{"formula": "TaSiC2", "sg": "P3m1", "case": "(11-20) surface, 6.4 Å film", "xc": "DFT (PBE)", "remark": "doubtful: it includes the strain energy of another functional's geometry", "γ_surf [J m-2]": 1.99}
{"formula": "(100)-oriented rutile-type tungsten dioxide surface", "case": "9.9 Å thick film", "xc": "DFT (PBEsol)", "γ_surf [J m-2]": 1.87}
{"formula": "(111)-oriented cubic silver(I) oxide surface", "case": "11.1 Å thick film", "xc": "PET-MAD-S 1.6 (machine-learned potential)", "γ_surf [J m-2]": 0.66}
{"formula": "(100)-oriented TiWO5 surface", "sg": "Pmn2_1, No. 31", "case": "3.8 Å thick film", "xc": "revPBE", "remark": "doubtful: it includes the strain energy of another functional's geometry", "γ_surf [J m-2]": 0.35}
{"formula": "(10-10)-oriented Cu2InAlO4 surface", "sg": "P-3m1, No. 164", "case": "10.6 Å thick film", "xc": "DFT-LDA", "remark": "doubtful: it includes the strain energy of another functional's geometry", "γ_surf [J m-2]": 0.69}
{"formula": "(10-10)-oriented wurtzite zinc telluride surface", "sg": "P6_3mc, No. 186", "case": "7.4 Å thick film", "xc": "DFT (PBEsol)", "γ_surf [J m-2]": 0.29, "expt.": "ZnTe (F-43m): surface energy = 0.56 J/m² ((110) face, fracture energy, fracture experiments)"}
{"formula": "(001)-oriented fcc cobalt surface", "case": "8.7 Å thick film", "xc": "DFT (PBEsol)", "γ_surf [J m-2]": 2.98, "expt.": "Co (Fm-3m): mean surface energy = 2.282 J/m² (high temperature, near melting point)"}
{"formula": "(100)-oriented IrCuAl4 surface", "sg": "I422, No. 97", "case": "12.2 Å thick film", "xc": "DFT (PBE)", "γ_surf [J m-2]": 1.48}
{"formula": "(11-20)-oriented CdHgSTe surface", "sg": "R3m, No. 160", "case": "8.7 Å thick film", "xc": "r2SCAN meta-GGA", "remark": "doubtful: it includes the strain energy of another functional's geometry", "γ_surf [J m-2]": 0.16}
{"formula": "(010)-oriented Ga4PAsSb2 surface", "sg": "Cm, No. 8", "case": "8.3 Å thick film", "xc": "rSCAN", "remark": "doubtful: it includes the strain energy of another functional's geometry", "γ_surf [J m-2]": 0.59}
{"formula": "(11-20)-oriented ordered HgS0.5Se0.5 surface", "sg": "P3m1, No. 156", "case": "6.5 Å thick film", "xc": "DFT (PBE)", "γ_surf [J m-2]": 0.14}
{"formula": "(0001)-oriented Mn3Sn surface", "sg": "P6_3/mmc, No. 194", "case": "6.5 Å thick film", "xc": "CHGNet 0.3.0 (machine-learned potential)", "γ_surf [J m-2]": 1.18}
{"formula": "(100)-oriented LaNiBN surface", "sg": "P4/nmm, No. 129", "case": "3.8 Å thick film", "xc": "r2SCAN meta-GGA", "remark": "doubtful: it includes the strain energy of another functional's geometry", "γ_surf [J m-2]": 1.56}
{"formula": "θ-Al2O3", "sg": "C2/m", "case": "(001) surface, 16.5 Å film", "xc": "MACE-MPA-0+D3(BJ) (machine-learned potential)", "γ_surf [J m-2]": 1.75, "expt.": "Al2O3 (phase not stated): mean surface energy = 0.905 J/m² (face)"}
{"formula": "(11-20)-oriented CuPt-ordered InAs0.5Sb0.5 surface", "case": "6.7 Å thick film", "xc": "DFT (PBEsol)", "γ_surf [J m-2]": 0.49}
{"formula": "(100)-oriented ErRuNiSi2 surface", "sg": "I-4m2, No. 119", "case": "4.0 Å thick film", "xc": "DFT (PBE)", "γ_surf [J m-2]": 1.75}